Simulation summary

compound & space group & case & functional & remark & result \\
\hline
Fe$_{3}$Pt$_{2}$Ni$_{7}$ & P4/mmm & point defect Mn$_{Ni}$ (next to 4 Fe and 8 Ni), site fraction 1/28 & r²SCAN+rVV10 & - & density of states within about 0.4 eV of the Fermi level 0.593 states/eV per atom; spin polarisation near the Fermi level -57.47 %; net spin moment of the cell 66.46 μB; largest spin moment on one atom 3.624 μB \\
Zr$_{2}$Ti$_{3}$Ni$_{2}$ & C2/m & - & r2SCAN & - & density of states within about 0.4 eV of the Fermi level 1.044 states/eV per atom \\
VPt$_{2}$Pd$_{6}$ & Fmmm & point defect Ni$_{Pt}$, site fraction 1/6 & PBEsol & - & density of states within about 0.4 eV of the Fermi level 1.056 states/eV per atom; spin polarisation near the Fermi level -1.93 %; net spin moment of the cell 0.271 μB; largest spin moment on one atom 0.169 μB \\
HgGeTe & P3m1 & point defect Ga$_{Hg}$, 25% Ga substitution & r²SCAN+rVV10 & - & density of states within about 0.4 eV of the Fermi level 0.321 states/eV per atom \\
BaSi & Pnma & neutral point defect Va$_{Si}$, 32-atom supercell & PBEsol+D3 & - & density of states within about 0.4 eV of the Fermi level 0.535 states/eV per atom \\
Pt$_{5}$S$_{3}$Se$_{6}$Te & P3m1 & neutral point defect S$_{i}$, 45-atom supercell & vdW-DF2 & - & density of states within about 0.4 eV of the Fermi level 0.247 states/eV per atom \\
MgTi$_{3}$Co$_{4}$ & R-3m & - & PBEsol & - & density of states within about 0.4 eV of the Fermi level 0.759 states/eV per atom; spin polarisation near the Fermi level 20.82 %; largest spin moment on one atom 0.619 μB \\
In3AlAs4 & R-3m & neutral Al-on-In antisite (site 1 of 2), 32-atom cell & HSE06 & - & density of states within about 0.4 eV of the Fermi level 0.399 states/eV per atom \\
Fe2GaAl & Fm-3m & - & AM05 & - & density of states within about 0.4 eV of the Fermi level 1.144 states/eV per atom; spin polarisation near the Fermi level -55.05 %; largest spin moment on one atom 0.681 μB \\
TiCu$_{6}$Al$_{6}$ & C2/m & - & LDA & - & density of states within about 0.4 eV of the Fermi level 0.324 states/eV per atom \\
YbCuAs$_{2}$ & P4/nmm & - & SOGGA & - & density of states within about 0.4 eV of the Fermi level 0.241 states/eV per atom \\
BaTiH$_{4}$ & R-3m & neutral point defect Va$_{Ba}$, 42-atom supercell & r²SCAN+SOC & doubtful: the cells may differ in a second way, such as a distortion that only some of them made, so their differences needn't come from the stated change & density of states within about 0.4 eV of the Fermi level 0.100 states/eV per atom \\
D019 Mg$_{3}$Y & - & neutral point defect H$_{i}$, 24-atom supercell & LDA & - & density of states within about 0.4 eV of the Fermi level 0.717 states/eV per atom \\
YbCr4Al8 & I4/mmm & Co substituting for Cr, 12.5% Co & vdW-DF2 & doubtful; 4f moments left out & density of states within about 0.4 eV of the Fermi level 0.755 states/eV per atom; spin polarisation near the Fermi level -2.11 %; net spin moment of the cell 3.975 μB; largest spin moment on one atom 1.266 μB \\
Ti$_{10}$TaNb & C2/m & - & TPSS & - & density of states within about 0.4 eV of the Fermi level 1.578 states/eV per atom \\
Mg$_{8}$Ag$_{2}$In & Imm2 & point defect Cd$_{In}$, site fraction 1/4 & r2SCAN & - & density of states within about 0.4 eV of the Fermi level 0.295 states/eV per atom \\
ScCu$_{5}$ & P6/mmm & - & optB88-vdW & - & density of states within about 0.4 eV of the Fermi level 0.593 states/eV per atom \\
HfNi$_{2}$Si$_{2}$ & I4/mmm & point defect Pd$_{Si}$, 25% Pd substitution & rev-vdW-DF2 & - & density of states within about 0.4 eV of the Fermi level 0.706 states/eV per atom \\
AgMnTiS$_{4}$ & Imma & point defect Pt$_{Ag}$, site fraction 1/4 & r2SCAN & - & density of states within about 0.4 eV of the Fermi level 0.380 states/eV per atom; net spin moment of the cell 0.008 μB; largest spin moment on one atom 3.517 μB \\
SrAuCuSi$_{2}$ & I-4m2 & point defect Zn$_{Cu}$, site fraction 1/5 & LDA & - & density of states within about 0.4 eV of the Fermi level 0.301 states/eV per atom \\
Sr$_{2}$Au$_{4}$AgZn$_{3}$ & C222 & point defect Ni$_{Zn}$ (5-fold site), site fraction 1/9 & HSE06 & - & density of states within about 0.4 eV of the Fermi level 0.344 states/eV per atom \\
CrHfCN & P3m1 & neutral point defect Hf$_{Cr}$ (site 1 of 3), 48-atom supercell & r²SCAN+rVV10 & - & density of states within about 0.4 eV of the Fermi level 0.180 states/eV per atom; spin polarisation near the Fermi level 25.29 %; net spin moment of the cell 29.79 μB; largest spin moment on one atom 2.549 μB \\
Zr$_{3}$TaSe$_{7}$Te & Cm & neutral point defect Zr$_{i}$, 36-atom supercell & r²SCAN+D3(BJ) & - & density of states within about 0.4 eV of the Fermi level 0.309 states/eV per atom \\
Cd$_{2}$OTe & I-42d & neutral point defect Va$_{O}$, 32-atom supercell & r2SCAN & - & density of states within about 0.4 eV of the Fermi level 0.043 states/eV per atom \\